Calculated properties

BaSr2La4O9 (space group R3) / WC (remark: doubtful: it includes the strain energy of another functional's geometry) / energy of formation: -3.2 eV/atom
Y5Sc3P8 (space group R-3m) / HSE06 / energy of formation: -1.8 eV/atom